DFT results

Task: estimate the ωB97M-V/SMD//B3LYP-D4 result for Ti–N bond scission in TiF₃-NH₂ (oxidized Ti nitride surface cluster) by aqueous H₂O₂ with retention of the O–O bond (3 further explicit waters, etchant at 1 mol/L, a path on which the metal first binds the new group) (remark: this method missed its lab check; includes the metal's uptake of water; the metal may hold too few waters).
Answer: electronic energy of the reactant complex relative to the isolated reactants -171.0 kJ mol⁻¹, electronic energy of INT1 (scissile bond intact, new group other than water bound to the metal) relative to the isolated reactants -158.6 kJ mol⁻¹, electronic energy of the second saddle point (3 H transferred) relative to the separated-reactant asymptote -130.6 kJ mol⁻¹, electronic energy of IM2 (uncleaved, with a new non-water group attached to the metal) relative to the sum of the isolated reactant energies -185.9 kJ mol⁻¹, TS3 electronic energy referenced to the free reactants (Ti-N bond-breaking and H-transfer step) -138.2 kJ mol⁻¹ and electronic energy of the post-reactive complex measured from the reactants at infinite separation -212.7 kJ mol⁻¹

Task: estimate the r2SCAN + harmonic transition-state theory result for near-interface oxygen vacancy in a-ZrO₂/a-Al₂O₃ (0.9 Å into the amorphous Al2O3 from interface 1, total charge +2, reaction: H in the O vacancy + H on a nearby anion → the vacancy + H2) (remark: one path at one site in one model; only H's modes are counted; no tunnelling; not checked against measurements).
Answer: k_f,H/k_f,D at 125 °C 4.0 and k_f,H/k_f,D at 400 °C 2.4

Task: estimate the PBEsol at r2SCAN's lattice result for Be on Ga's site next to O on As's site in zinc-blende GaAs (F-43m) (charge 0, C3v symmetry, local vibrational mode: the highest of 3, 2-fold degenerate).
Answer: harmonic wavenumber for a supercell of 64 lattice sites with single-k-point sampling 567 cm⁻¹

Task: estimate the r2SCAN on r2SCAN+rVV10 geometries result for the adsorbed product of the step MeOH → OMe* + H* (MeOH dissociates at a bond to H) on pristine (101̄0)-oriented slab of wurtzite-phase ZnO (coverage 0.75 per nm²) (remark: the product may have lower forms).
Answer: ΔE_vac (adsorbate-covered minus adsorbate-free surface) -0.30 eV